Computed values

| crystal | symmetry | method | average volume per atom [Å3/atom] |
|---|---|---|---|
| CsVTe2 | C2/c | PET-OMat-S (machine-learned potential) | 41.9 |
| Zr2NiS4 (zirconium nickel sulfide) | Cm, monoclinic | HSE06 hybrid DFT | 19.3 |
| Hf-Ir-Au compound HfIrAu2 | P4/mmm, tetragonal | rev-vdW-DF2 | 17.0 |
| Pd-Cu-Mg compound PdCuMg2 | P4/mmm, tetragonal | PET-OMAD-S (machine-learned potential) | 15.4 |